HSE run on delta-Al3Ni2(11-20) surface (P-3m1, trigonal), 8.0 Å thick finished: theoretical band gap = 0.00 eV
r²SCAN+SOC run on TiRh5Ga4(110) surface (P4/mmm, tetragonal), 4.2 Å thick finished: theoretical band gap = 0.00 eV